Calculated properties

Sc6IrSb2 (space group P-62m, hexagonal), (0001) surface plane, outermost layer Sc3Ir, subsurface Sc3Sb2
functional: r2SCAN meta-GGA
work function Φ: 3.30 eV

LaIrSi (space group P213, cubic), (111) surface plane, outermost layer 3 Si, subsurface Ir
functional: r2SCAN meta-GGA
work function Φ: 4.52 eV

TaCrMn (space group Imma, orthorhombic), (011) surface plane, outermost layer Cr2Mn, subsurface Ta
functional: r2SCAN meta-GGA
work function Φ: 4.32 eV

BaTa4O6 (space group P4/mmm, tetragonal), (101) surface plane, outermost layer O (out of TaO2), subsurface TaO (out of TaO2) and TaO2
functional: r2SCAN meta-GGA
work function Φ: 3.92 eV